Relaxed structures from a DFT study of the aqueous equilibrium [TaO(OH)3(H2O)2] + C6H15NO3 ⇌ [Ta(C6H12NO3)(OH)2] + 4 H2O; ligand, in any protonation state: triethanolamine

They can include metastable forms and fragments. Learned potentials proposed many of the starting structures.

A dissolved species (6 C, 14 H, 1 N, 5 O and 1 Ta atoms, singlet), relaxed in B3LYP-D4 in a continuum of water:
27
pbc="F F F"
Ta 1.279 0.061 1.083
N -0.68 -0.156 -0.26
C -0.77 1.038 -1.152
C 0.6 1.705 -1.314
O 1.262 1.69 -0.068
C -0.494 -1.428 -1.001
C 0.952 -1.51 -1.494
O 1.807 -0.965 -0.503
C -1.807 -0.205 0.708
C -1.54 0.822 1.807
O -0.178 0.733 2.19
H -1.456 1.755 -0.684
H -1.196 0.752 -2.127
H 1.212 1.183 -2.069
H 0.46 2.741 -1.665
H -0.686 -2.246 -0.294
H -1.21 -1.513 -1.835
H 1.086 -0.957 -2.438
H 1.216 -2.563 -1.688
H -2.775 -0.024 0.212
H -1.824 -1.213 1.145
H -1.749 1.847 1.455
H -2.193 0.626 2.673
O 1 -1.692 1.986
O 2.905 0.615 1.99
H 1.348 -2.497 1.577
H 3.43 1.398 1.767

A dissolved species (6 C, 16 H, 1 N, 6 O and 1 Ta atoms, singlet), relaxed in B3LYP-D4 in a continuum of water:
30
pbc="F F F"
Ta -0.097 -0.396 -1.332
N 0.28 0.556 0.835
C 1.212 1.696 0.656
C 2.262 1.28 -0.363
O 1.617 0.599 -1.416
C 0.888 -0.513 1.689
C 0.566 -1.907 1.145
O 0.68 -1.877 -0.26
C -1.041 1.005 1.336
C -2.06 -0.086 1.046
O -1.781 -0.653 -0.215
H 0.631 2.539 0.263
H 1.662 1.998 1.616
H 2.79 2.17 -0.746
H 3.022 0.619 0.093
H 1.976 -0.376 1.67
H 0.552 -0.398 2.732
H -0.448 -2.228 1.433
H 1.276 -2.634 1.572
H -1.305 1.915 0.781
H -0.99 1.253 2.409
H -3.076 0.348 1.059
H -2.036 -0.867 1.826
O -0.963 1.296 -1.942
O -1.668 -1.683 -2.43
O 0.636 -1.133 -3.049
H -1.889 1.446 -1.706
H -1.674 -1.636 -3.4
H -2.567 -1.496 -2.11
H 1.547 -0.835 -3.19

A dissolved species (6 C, 14 H, 1 N, 5 O and 1 Ta atoms, singlet), relaxed in B3LYP-D4 in a continuum of water:
27
pbc="F F F"
Ta 1.366 0.6 1.034
N -0.363 -0.661 -0.005
C -1.218 -1.081 1.137
C -1.47 0.149 2.011
O -0.271 0.896 2.094
C 0.369 -1.789 -0.635
C 1.577 -1.223 -1.386
O 2.1 -0.137 -0.645
C -1.163 0.124 -0.995
C -0.405 1.296 -1.6
O 0.236 2.057 -0.561
H -2.159 -1.537 0.788
H -0.657 -1.833 1.707
H -1.795 -0.174 3.015
H -2.271 0.783 1.593
H -0.292 -2.37 -1.3
H 0.712 -2.446 0.175
H 1.298 -0.883 -2.398
H 2.338 -2.013 -1.504
H -1.521 -0.545 -1.794
H -2.045 0.52 -0.478
H -1.102 1.936 -2.159
H 0.392 0.98 -2.281
O 2.4 2.239 1.326
O 2.171 -0.529 2.16
H 2.191 3.031 0.807
H -0.42 2.61 -0.106

A dissolved species (6 C, 16 H, 1 N, 6 O and 1 Ta atoms, singlet), relaxed in B3LYP-D4 in a continuum of water:
30
pbc="F F F"
Ta 0.535 -0.472 1.398
N -0.096 0.389 -0.814
C 0.402 1.784 -0.832
C 0.045 2.442 0.49
O 0.261 1.525 1.544
C -1.588 0.319 -0.915
C -2.224 0.13 0.462
O -1.417 -0.746 1.221
C 0.541 -0.406 -1.893
C 0.354 -1.882 -1.624
O 0.73 -2.078 -0.25
H -0.013 2.337 -1.692
H 1.493 1.741 -0.943
H 0.668 3.342 0.634
H -1.008 2.776 0.495
H -1.975 1.222 -1.414
H -1.848 -0.54 -1.543
H -2.329 1.091 0.991
H -3.234 -0.295 0.34
H 0.126 -0.139 -2.879
H 1.612 -0.165 -1.897
H 1.006 -2.48 -2.276
H -0.687 -2.209 -1.764
O 2.386 -0.179 0.767
O 0.717 -2.299 2.214
O 0.778 -0.078 3.346
H 0.701 0.876 3.504
H 0.776 -2.315 3.179
H 0.505 -2.965 0.075
H 2.784 -0.727 0.077

A dissolved species with 12 outer waters (6 C, 38 H, 1 N, 17 O and 1 Ta atoms, singlet), relaxed in B3LYP-D4 in a continuum of water:
63
pbc="F F F"
Ta -0.216 -0.435 -0.502
N -2.368 -0.592 -1.493
C -2.535 0.523 -2.472
C -1.181 1.042 -2.954
O -0.29 1.112 -1.854
C -2.399 -1.937 -2.123
C -1.07 -2.19 -2.832
O -0.018 -1.643 -2.045
C -3.324 -0.464 -0.36
C -2.832 0.654 0.555
O -1.425 0.527 0.694
H -3.059 1.34 -1.963
H -3.161 0.195 -3.316
H -0.754 0.39 -3.733
H -1.315 2.041 -3.399
H -2.527 -2.669 -1.315
H -3.249 -2.031 -2.818
H -1.049 -1.73 -3.832
H -0.917 -3.274 -2.959
H -4.349 -0.273 -0.717
H -3.317 -1.415 0.187
H -3.06 1.651 0.142
H -3.315 0.577 1.541
O -0.477 -1.998 0.664
O 1.534 0.075 0.023
H 0.034 -2.838 0.532
H 2.165 0.863 0.091
O 1.137 -4.182 0.426
H 1.782 -3.934 1.131
H 1.584 -3.949 -0.42
O -0.453 2.554 2.214
H 0.478 2.392 2.488
H -0.709 1.774 1.666
O -0.49 -1.426 3.367
H -0.635 -1.611 2.408
H -0.991 -0.606 3.576
O 2.057 -0.713 2.705
H 1.152 -0.94 3.046
H 1.903 -0.537 1.751
O 2.848 -3.367 2.465
H 2.653 -2.405 2.576
H 3.789 -3.409 2.239
O 2.087 1.792 -2.999
H 2.769 1.169 -2.708
H 1.258 1.487 -2.549
O 3.164 2.059 0.415
H 2.865 2.842 -0.11
H 2.91 2.234 1.348
O 2.152 -3.307 -2.023
H 1.427 -2.639 -2.082
H 2.964 -2.786 -1.926
O 2.221 4.003 -1.288
H 2.257 3.32 -1.997
H 1.28 3.964 -0.993
O 2.172 2.018 3.005
H 2.531 2.353 3.84
H 2.196 1.03 3.067
O -1.779 0.96 4.113
H -1.546 1.176 5.029
H -1.327 1.642 3.566
O -0.406 3.545 -0.534
H -0.42 2.661 -0.977
H -0.404 3.337 0.422

A dissolved species with 12 outer waters (6 C, 38 H, 1 N, 17 O and 1 Ta atoms, singlet), relaxed in B3LYP-D4 in a continuum of water:
63
pbc="F F F"
Ta -0.774 -0.223 0.329
N -2.924 -0.447 -0.641
C -3.136 0.673 -1.608
C -1.803 1.249 -2.088
O -0.927 1.352 -0.981
C -2.913 -1.785 -1.288
C -1.586 -1.974 -2.02
O -0.56 -1.372 -1.244
C -3.878 -0.375 0.498
C -3.414 0.726 1.443
O -2.004 0.618 1.59
H -3.688 1.464 -1.085
H -3.754 0.33 -2.452
H -1.346 0.617 -2.866
H -1.979 2.243 -2.531
H -2.998 -2.531 -0.488
H -3.771 -1.903 -1.97
H -1.601 -1.515 -3.02
H -1.379 -3.049 -2.146
H -4.909 -0.202 0.148
H -3.844 -1.34 1.02
H -3.655 1.73 1.054
H -3.902 0.615 2.424
O -0.789 -1.825 1.448
O 0.978 0.462 0.803
H -0.442 -2.708 1.151
H 1.418 1.146 0.237
O 2.728 -3.199 0.041
H 2.817 -2.5 0.727
H 2.525 -2.706 -0.795
O 1.311 4.812 -0.334
H 0.38 4.544 -0.114
H 1.226 5.472 -1.039
O 0.247 -4.161 0.58
H 1.183 -3.877 0.396
H 0.318 -4.842 1.266
O 1.665 2.205 -1.162
H 1.675 3.164 -0.93
H 0.712 1.992 -1.309
O -1.072 2.853 2.9
H -1.349 1.985 2.523
H -0.153 2.721 3.178
O 1.976 -1.877 -2.236
H 1.076 -1.638 -1.919
H 2.452 -1.017 -2.346
O -2.347 -1.907 3.706
H -2.736 -1.022 3.759
H -1.782 -1.875 2.896
O 3.35 0.487 -2.519
H 4.158 0.36 -1.967
H 2.809 1.159 -2.046
O -1.149 3.813 0.258
H -1.115 3.59 1.215
H -1.1 2.932 -0.187
O 5.093 0.416 1.618
H 5.794 0.098 2.207
H 4.311 -0.159 1.811
O 2.855 -1.131 1.928
H 2.131 -0.55 1.579
H 2.586 -1.369 2.829
O 5.648 0.024 -1.032
H 5.881 -0.911 -1.136
H 5.477 0.137 -0.063
